Computed values

* pristine MgO (100) facet, surface Mg atom (bonded to 5 O, and to N of the adsorbate; 0.1 Å above the adsorbate-free surface's top heavy atom) beside intact adsorbed SiMe3(NMe2), θ = 0.71 nm⁻²: r2SCAN ΔSCF on r2SCAN+rVV10 geometries (remark: its lab check passed, but had no case like this) core-level Mg 2p3/2 binding-energy shift (relative to the substrate's own line) 0.51 eV, initial-state part of the Mg 2p3/2 shift (relative to the substrate's own line) 0.38 eV, final-state (screening) part of the Mg 2p3/2 shift (relative to the substrate's own line) 0.13 eV